First-principles data

* bare Mo(110) as against amorphous SiO2 with 4.1 × 10¹⁴ OH/cm², initial uptake of MoOCl4 after the inhibitor 3-hexyne (100 Pa; a full layer wherever it stays), precursor partial pressure 10 Pa: transition-state theory on optB88-vdW//r2SCAN+rVV10 (no better than guessing on published processes) (remark: r2SCAN+rVV10 missed its lab check on sticking probabilities; first steps on ideal surfaces, not a film's selectivity; one patch of a glass that a learned potential made; the limits are for a further step that takes 1 s or no time; the slab has a lower form; this approach missed its lab check on selectivity; uptake on Mo(110) is rough) lower limit of log10 of the uptake-rate ratio Mo(110)/SiO2 at 400 °C -1.5, lower limit of log10 of the uptake-rate ratio Mo(110)/SiO2 at 550 °C -3.6, upper bound on log10 of the uptake-rate ratio, Mo(110) to SiO2, at 400 °C 1.9, upper bound on log10 of the uptake-rate ratio, Mo(110) to SiO2, at 550 °C 2.4
* unmodified ruthenium (0001), ordered monolayer of the carboxylic acid C7H6O2 (R-COOH → RCOO* + ½ H2, R = phenyl), 3.97 molecules per square nanometre, with 2 in the computational cell: rev-vdW-DF2 (remark: this kind of calculation missed its lab check; such tilts were far too large) mean polar angle of the tail axes w.r.t. the surface normal 18.5 °